Simulation summary

RPBE predicts that the (010) surface plane of CoFe (Cmmm, no. 65) (4.0 Å slab) has a net spin moment of 2.28 μB/atom.

PBEsol predicts that ordered Si0.75Ge0.25O2 (C2, no. 5) has an ε(0) of 4.4.